compound & symmetry & theory & result \\
\hline
ordered RuSn$_{0.5}$Ge$_{0.5}$ & P4/mmm & r2SCAN & electrons per atom (filled shells, Ru 4d) 7.6; band centre from the Fermi level (filled shells, Ru 4d) -2.79 eV; electrons per atom (filled shells, Sn 5s) 1.2; band centre from the Fermi level (filled shells, Sn 5s) -9.00 eV; electrons per atom (filled shells, Sn 5p) 2.4; band centre from the Fermi level (filled shells, Sn 5p) -5.02 eV \\
Pd$_{2}$IrSe$_{2}$ & Ibam & r2SCAN & volume 17.2 Å³/atom \\